At the SevenNet-0 (machine-learned potential) level, Ta2O5 (Cm) (-1.6% uniaxial strain along [001]) shows a total energy per atom referenced to zero strain of 2.564 meV atom⁻¹ and a uniaxial stress (tension positive) of -3.846 GPa.